DFT results

crystal, case, functional, remark, "surface relaxation of the metal-layer spacing d_1,2 compared with the bulk crystal (first layer outermost, mean of both surfaces) [%]", "surface relaxation of the metal-layer spacing d_2,3 compared with the bulk crystal (first layer outermost, mean of both surfaces) [%]", "surface relaxation of the metal-layer spacing d_3,4 compared with the bulk crystal (first layer outermost, mean of both surfaces) [%]"
antipolar Pbca ZrO2 (100) slab in vacuum (6 cation layers), "indexed on a 10.1 × 5.3 × 5.1 Å cell, with 3 H2O taken up on each face per 27 Å² cell", r²SCAN+rVV10, not checked against measurements, -0.4, -0.1, 0.1